Calculated properties

PBE+D2 predicts that a nanosheet of MnI2 (in the unit cell of MgI2) has an ionization potential of 5.43 eV. r2SCAN gives a nanosheet of CaZnCl4 (strained +3% along both in-plane axes) an ionization potential of 8.21 eV. PW91 predicts that a sheet of Mo2SeS3 (-0.8% uniaxial strain along a shortest lattice vector) has an ionization potential of 5.75 eV. PBEsol gives a nanosheet of Sn2S3Se (remark: doubtful) an ionization potential of 6.12 eV. PBEsol gives a nanosheet of GeTaVS6 (+1.5% in-plane uniaxial strain perpendicular to the shortest lattice vector) an ionization potential of 5.60 eV. LDA gives a nanosheet of ZrPtS2Se2 (in the unit cell of ZrSnS2Se2) (remark: doubtful) an ionization potential of 5.92 eV. HSE06@PBE predicts that a nanosheet of SnS2 (uniaxial strain of +1.6% parallel to the shortest primitive vector) has an ionization potential of 7.39 eV. HSE06 gives a sheet of BiSbSTe2 (+1% biaxial strain in its plane) (remark: doubtful: the step to a band edge, which was taken from another method's bands, may not hold here) an ionization potential of 5.64 eV. HSE06 gives a nanosheet of TiMo3S6Se2 (strained +3% along both in-plane axes) (remark: doubtful: the step to a band edge, which was taken from another method's bands, may not hold here) an ionization potential of 6.29 eV. WC predicts that a nanosheet of ZrS2 (uniaxial strain of -1.5% parallel to the shortest primitive vector) has an ionization potential of 6.21 eV. HSE06@PBE gives a nanosheet of ZnSnBr6 an ionization potential of 7.92 eV. PBE+D3 predicts that a sheet of Bi2Te3 (+1% biaxial strain in its plane) has an ionization potential of 5.48 eV. LDA gives a nanosheet of CdPSe3 (strained +2% along both in-plane axes) an ionization potential of 5.85 eV. r2SCAN gives a sheet of SnSSe (remark: doubtful) an ionization potential of 6.16 eV. LDA predicts that a sheet of SnGeS2 (on the lattice of SnGeSe2) has an ionization potential of 5.48 eV. HSE06 gives a sheet of HfSSe an ionization potential of 6.21 eV. PBE0@PBE gives a nanosheet of BiSbTe3 (strained +0.5% along both in-plane axes) (remark: doubtful) an ionization potential of 5.63 eV. PBEsol gives a nanosheet of Li4OI2 (strained +1.5% along both in-plane axes) an ionization potential of 5.96 eV. revPBE gives a nanosheet of PtTe2 an ionization potential of 4.72 eV. LDA gives a sheet of GeBiSbTe4 (+2.4% biaxial strain in its plane) (remark: doubtful) an ionization potential of 5.58 eV. TPSS predicts that a sheet of Sn3MgO4 (-0.75% biaxial strain in its plane) (remark: doubtful) has an ionization potential of 4.72 eV. PBEsol+SOC predicts that a nanosheet of WSSe (remark: doubtful) has an ionization potential of 4.89 eV. PBE+SOC predicts that a nanosheet of SnGe3Se4 (strained +0.8% along both in-plane axes) (remark: doubtful) has an ionization potential of 4.53 eV. r2SCAN gives a nanosheet of Ge2SSe an ionization potential of 4.86 eV. LAK predicts that a nanosheet of WMo3SSe7 (remark: doubtful) has an ionization potential of 5.63 eV. HSE06@PBE gives a nanosheet of NbWReS6 (uniaxially strained in-plane by +1%, normal to a shortest lattice vector, remaining dimensions unchanged) an ionization potential of 5.95 eV. PBE gives a sheet of GeS (+3% biaxial strain in its plane) an ionization potential of 5.18 eV. HSEsol gives a nanosheet of SnSe (strained +1.5% along both in-plane axes) an ionization potential of 4.92 eV. LDA predicts that a sheet of BN (+1% biaxial strain in its plane) has an ionization potential of 6.18 eV. HSE06@PBE predicts that a nanosheet of SnBiSbSe4 (remark: doubtful) has an ionization potential of 5.67 eV. PBEsol predicts that a nanosheet of Hf3S4Se2 (strained +0.75% along both in-plane axes) has an ionization potential of 6.02 eV. PBE0@PBE gives a nanosheet of BiInSe2Te (strained -0.5% along both in-plane axes) (remark: doubtful) an ionization potential of 6.32 eV.